Calculated properties

Q: What does PBEsol + SOC give for Ca2NiPt2 [Immm]?
A: The plasma frequency is 3.0 eV, the Fermi-surface rms of the electron group velocity is 0.43 ×10⁶ m/s, the logarithmic average phonon frequency ω<sub>log</sub> is 13 meV, the λ-weighted rms phonon frequency √⟨ω²⟩ is 17 meV, the electron-phonon coupling constant λ times mean square phonon energy is 33 meV² and the phonon energy at which the cumulative electron-phonon coupling λ(ω) reaches half its total is 12 meV.

Task: estimate the DFT-r2SCAN result for TiNb<sub>3</sub>V<sub>8</sub> [P3m1, no. 156].
Answer: plasma frequency 2.4 eV, Fermi-surface rms of the electron group velocity 0.17 ×10⁶ m/s, logarithmic average phonon frequency ω<sub>log</sub> 19 meV, λ-weighted rms phonon frequency √⟨ω²⟩ 23 meV, electron-phonon coupling constant λ times mean square phonon energy 340 meV² and phonon energy at which the cumulative electron-phonon coupling λ(ω) reaches half its total 22 meV

Q: What does DFT-r2SCAN give for SrAuAl [P2<sub>1</sub>3, no. 198]?
A: The plasma frequency is 2.6 eV, the Fermi-surface rms of the electron group velocity is 0.55 ×10⁶ m/s, the D(E<sub>F</sub>) including both spins is 0.22 per eV per atom, the electron-phonon coupling parameter λ<sub>ep</sub> is 0.18, the transport electron-phonon coupling constant is 0.18 and the energy below which phonons contribute 50% of the transport coupling constant λ<sub>tr</sub> is 10 meV.

Task: estimate the DFT-r2SCAN result for LaCuSi [P63/mmc].
Answer: plasma frequency 2.4 eV, Fermi-surface rms of the electron group velocity 0.40 ×10⁶ m/s, D(E<sub>F</sub>) including both spins 0.28 per eV per atom, electron-phonon coupling parameter λ<sub>ep</sub> 0.23, transport electron-phonon coupling constant 0.24 and energy below which phonons contribute 50% of the transport coupling constant λ<sub>tr</sub> 16 meV